Calculated properties

NaMn7O7F (P3m1) by PBEsol (remark: not the ground state; doubtful: it includes the strain energy of another functional's geometry) → formation energy from the elements -1.33 eV per atom